Simulation summary

We ran MACE-MPA-0 (machine-learned potential) on HfCrCN (R3m, rhombohedral) and found that its atomic volume is 10 Å³ per atom.

We ran CHGNet 0.3.0 (machine-learned potential) on Hf2TiO6 (I4/mmm, tetragonal) (at a pressure of 4 GPa) and found that its atomic volume is 10 Å³ per atom.

We ran PBEsol+U on a sheet of MnBr2 and found that its electron affinity (EA) is 3.2 eV.

We ran vdW-DF2 on IrRhCo2 (R-3m, rhombohedral) and found that its atomic volume is 14 Å³ per atom.

We ran CHGNet 0.3.0+D3(BJ) (machine-learned potential) on AuScI4 (C2/m, monoclinic) (at a pressure of 3 GPa) (remark: doubtful: it relaxed to a cell whose proportions differ from the given one's by over 8%) and found that its atomic volume is 30 Å³ per atom.

When Hf2W2C3 (R-3m, rhombohedral) (uniaxial [0001] strain of +1.5%) is calculated with r2SCAN, the density of states within about 0.2 eV of the Fermi energy is 0.494 states/eV per atom.

When ordered NaBiS1.5Te0.5 (Cm, monoclinic) (+1.6% strain along the [100] axis, no transverse cell relaxation) is calculated with PBE, the electron effective mass is 0.21 m0.

When a two-dimensional crystal of CdCu3O4 is calculated with PBEsol, the mean distance to the closest neighbouring atom is 1.932 Å, the thickness excluding van der Waals radii is 1.072 Å, the cell parameter a is 3.907 Å, the b lattice parameter is 7.812 Å and the ⟨d⟩ from the Cu site to its 4 NNs is 1.945 Å.

When TiTaNbC3 (I4mm, tetragonal) is calculated with r2SCAN, the density of states within about 0.2 eV of the Fermi energy is 0.324 states/eV per atom.

When CdCuAl4O8 (F-43m) (+2% biaxial strain in the (001) plane) is calculated with PBE, the density of states within about 0.4 eV of the Fermi energy is 0.236 states/eV per atom, the spin polarisation near the Fermi level is -75.43 %, the largest atomic spin magnetic moment is 0.596 μ_B, the elastic strain energy is 3.275 meV atom⁻¹ and the mean in-plane stress σ∥ (positive = tensile) is 2.896 GPa.

When a two-dimensional crystal of ordered ZrSe1.5S0.5 is calculated with PW91 (remark: doubtful: it includes the strain energy of another functional's geometry), the heat of formation is -1.4 eV/atom.

When AlCoPtNi (Pmmm) (-2% uniaxial strain along [001]) is calculated with PET-OMat-S (machine-learned potential), the atomic volume is 13 Å³ per atom.